Computed values

Compound & System & Functional & Remark & EA [eV] \\
\hline
CaH2O2 & sheet & PBEsol+D3(BJ) & - & 0.6 \\
molybdenum(VI) oxide & atomically thin sheet, -0.75% biaxial strain in its plane & HSE06 & - & 6.8 \\
GeSb4Se8Sn & atomically thin sheet & LDA & - & 4.8 \\
InSbSeTe2 & atomically thin sheet, on the lattice of BiSbSeTe2 & PBE & doubtful & 4.9 \\